{"formula": "sapphire (aluminium oxide)", "case": "interstitial H atom (H_i), charge +1, no free-carrier scattering, 1e20 defects/cm³, averaged over directions", "xc": "r2SCAN + T-matrix and Boltzmann transport", "remark": "this method missed its lab check on dopants that give free carriers; the defect's scattering is probably a little low", "lattice thermal conductivity at 300 K (with only the defect's force-constant change, as if it had no mass) [W/(m K)]": 36.5}
{"formula": "pristine Mo(110)", "case": "reaction MoCl5 → MoCl4* + Cl* at a full inhibitor layer of butylamine (bound by BuNH2 → C4H10N* + ½ H2; 5.9 per nm²), less one molecule per cell,, 1.54 nm² cell, gas at 10 Pa", "xc": "transition-state theory on rev-vdW-DF2//r2SCAN+rVV10", "remark": "not checked against measurements; from a constrained structure, not a true saddle; other bonds change too; the adsorbed precursor is ionized, so this holds only at about one per cell; the rate leaves out the wait in a deeper state, so may be far too fast; the top may be a constrained point on the way into the layer; with estimated vibrations", "log10 of the net rate per site in s⁻¹, ignoring competing reactions (250 °C)": 3.9, "log10 of the net rate per site in s⁻¹, ignoring competing reactions (400 °C)": 3.7, "log10 of the net rate per site in s⁻¹, ignoring competing reactions (550 °C)": 3.1}
{"formula": "amorphous InGaZnO4 (a-InGaZnO4)", "case": "O atom (bonded to 1 In and 2 Ga; 3.97 Å from the defect) at interstitial H (charge -1; as a hydroxyl; nearest metals Ga at 2.5 Å, Ga at 2.5 Å, Ga at 2.8 Å, Ga at 2.9 Å and In at 3.0 Å)", "xc": "r2SCAN", "remark": "such values missed their lab check; a learned potential made the glass; metals trap two of the electrons, and in HSE06 such forms are almost never as stable as charge +1; includes a lasting rearrangement of the glass", "quadrupole coupling C_Q of ¹⁷O [MHz]": 5.36, "field-gradient asymmetry η": 0.18}
{"formula": "interstitial O2 in an amorphous In–Ga–Zn oxide with atomic ratio In:Ga:Zn = 2:1:1", "case": "mean over sites beside voids", "xc": "HSE06", "remark": "a learned potential made the glass; not checked against measurements, and a related check on crystals missed", "transition level below conduction band (0/-2) [eV]": 0.52, "transition level below conduction band (0/-1) [eV]": 0.58, "transition level below conduction band (-1/-2) [eV]": 0.45}
{"formula": "(101) surface of α-cristobalite SiO2 with a single-silanol density of 4.9 nm⁻²", "case": "C atom (in a molecule with no bond to the surface; bonded to 2 H and 2 C; C-C 1.49 to 1.52 Å) of intact adsorbed butanal, coverage 0.61 per nm²", "xc": "HSE06 ΔSCF on r2SCAN+rVV10 geometries", "remark": "not checked against measurements; at best metastable, as a reacted form is lower", "core-level C 1s binding-energy shift (relative to C bonded to 2 H and 2 C in gaseous butanal, 1.50 and 1.52 Å from its heavy neighbours) [eV]": 0.10}
{"formula": "rearranged bare monoclinic HfO2(001) after adsorption of 8.5 HBr/nm²", "case": "reaction HBr(g) → HBr(surface, split or whole), 1.05 nm² cell", "xc": "rev-vdW-DF2//r2SCAN+rVV10", "remark": "not checked against measurements; a rebuilt layer, which a real surface needn't reach", "mean reaction energy (from zero up to this coverage) [eV]": -1.23, "mean reaction energy (from 5.7 per nm² up to this coverage) [eV]": -0.63}
{"formula": "surface reaction AlClI2_ads → AlI2_ads + Cl_ads on RhAl(110), Al/Rh termination", "xc": "harmonic transition-state theory on r2SCAN+rVV10//rev-vdW-DF2", "remark": "the same calculation in rev-vdW-DF2 missed its lab check on barriers; the saddle has no imaginary mode on a rigid slab", "log10 of the reaction probability per collision from the gas (300 °C)": 0.0}
{"formula": "gas-phase reaction SiMe3(NC4H8) → SiMe3 + NC4H8", "case": "NC4H8: pyrrolidino", "xc": "a collision-limit estimate on ωB97M-V//PBE0-D3(BJ)", "remark": "not checked against measurements", "log10 of an upper bound on the high-pressure rate constant in s⁻¹ (200 °C)": -24.5, "log10 of an upper bound on the high-pressure rate constant in s⁻¹ (300 °C)": -16.7, "log10 of an upper bound on the high-pressure rate constant in s⁻¹ (400 °C)": -11.3}